We ran rev-vdW-DF2 on monoclinic In2BiSbS2 (space group Cm) (remark: doubtful: it includes the strain energy of another functional's geometry) and found that its mixing enthalpy with respect to C2/m InSbS and C2/m InBiS is 0.418 meV per atom.